Computed values

Ti2Si [P6_3/mmc] was studied in MS1, where its E − E(P-62m) equals 64.74 meV atom⁻¹.

Within hybrid DFT (HSE06), PtAg5 [P-6m2] (remark: doubtful: it includes the strain energy of another functional's geometry) is found to have an E − E(P-62m) of -4.39 meV atom⁻¹.

Ti2Ge [I4/mcm] was studied in hybrid DFT (HSE06) (remark: doubtful: it includes the strain energy of another functional's geometry), where its E − E(P-62m) equals 60.29 meV atom⁻¹.